Calculated properties

Ti$_3$Ru$_4$Pt$_2$Al$_3$ in P$\bar{3}$m1; r2SCAN; calculated bandgap energy 0.00 eV
SbNS$_2$Cl$_6$ in Immm, under 8 GPa; HSE06+D3; calculated smallest valence-to-conduction band gap at the same k-point 2.112 eV
V$_2$InO$_6$ in C2/m; optPBE-vdW; net spin moment 0.11 Bohr magnetons per atom
TaCo$_2$Al$_5$ in I4/mmm; PBEsol; frequency of the lowest Γ-point optical mode (negative values denote imaginary frequencies) 134.4 cm-1; optical reflectance for 589 nm light 55.59 %; index of refraction n for 589 nm light 3.639; k at 589 nm 3.355; index of refraction n for 193 nm light 1.601; k at 193 nm 2.696